Calculated properties

According to LAK, AlTaNbW5 [Pm] (remark: doubtful: it includes the strain energy of another functional's geometry) has an alloy formation enthalpy from the Pm parent compounds AlTa2W5 and AlNb2W5 of -0.316 meV atom⁻¹.